Computed values

Compound  Functional  Remark  Thermochemical threshold energy at 0 K [eV]
gas-phase dissociative ionization e⁻ + InCl(OtBu) → InCl + OtBu⁺ (rearranged) + 2 e⁻  CCSD(T)//ωB97X-D3(BJ)  not checked against measurements  7.14
gas-phase dissociative ionization e⁻ + LaH(tBu)2 → LaH(tBu)⁺ (rearranged) + tBu + 2 e⁻  B2GP-PLYP-D3(BJ)//ωB97X-D3(BJ)  not checked against measurements  7.30
gas-phase dissociative ionization e⁻ + SePh2 → SePh⁺ + Ph + 2 e⁻  r²SCAN-D4//ωB97X-D3(BJ)  not checked against measurements  10.95
gas-phase dissociative ionization e⁻ + Ir(NMe2)3 → Ir(NMe2)2 + NMe2⁺ (rearranged) + 2 e⁻  r²SCAN-D4//ωB97X-D3(BJ)  not checked against measurements  8.89
the gas-phase dissociative ionization e⁻ + LaPhCl2 → LaPhCl + Cl⁺ + 2 e⁻  PBE0-D3(BJ)//ωB97X-D3(BJ)  not checked against measurements  18.25
the gas-phase dissociative ionization e⁻ + BMe(NMe2) → BMe + NMe2⁺ (rearranged) + 2 e⁻  ωB97M-V//ωB97X-D3(BJ)  not checked against measurements  9.77